Computed values

beta-gallium sesquioxide, Hᵢ–Li_Ga complex, charge +1, spin 1, on the Ga site with 4 O at a mean 1.84 Å, about Cs symmetry, nucleus: H with 1 O at 0.97 Å, part of the defect, 3.39 Å from the atom with the most spin | HSE06 | smallest-magnitude principal value of the ¹H hyperfine tensor: -1.15 MHz | ¹H principal hyperfine coupling constant (intermediate in magnitude): -1.57 MHz | ¹H A-tensor principal component of greatest magnitude: 1.97 MHz